Calculated properties

Q: What does harmonic transition-state theory on r2SCAN+rVV10//rev-vdW-DF2 give for the reaction MoCp2Cl2* + Al(CH3)2* → MoCp2Cl* + Al(CH3)2Cl* on Mo(110) (remark: the same calculation in rev-vdW-DF2 missed its lab check on barriers; only an estimate, as no saddle converged)?
A: The log10 k_fwd (s⁻¹ per site, unit coverages) at 200 °C is -0.3, the log10 k_fwd (s⁻¹ per site, unit coverages) at 300 °C is 1.9, the log10 k_fwd (s⁻¹ per site, unit coverages) at 400 °C is 3.4 and the log10 of the reverse rate constant in s⁻¹ at 300 °C, per site at unit coverages is -23.7.

Q: What does harmonic transition-state theory on r2SCAN+rVV10//rev-vdW-DF2 give for the reaction Ru(C2H4)* → Ru* + C2H4* on Ru(10-11) (remark: the same calculation in rev-vdW-DF2 missed its lab check on barriers; DFT didn't follow the whole path)?
A: The log₁₀ of the forward rate constant k_f (s⁻¹) at 200 °C is 9.1, the log₁₀ of the forward rate constant k_f (s⁻¹) at 300 °C is 9.5, the log₁₀ of the forward rate constant k_f (s⁻¹) at 400 °C is 9.9 and the log10 of the reverse rate constant in s⁻¹ at 300 °C, per site at unit coverages is 8.9.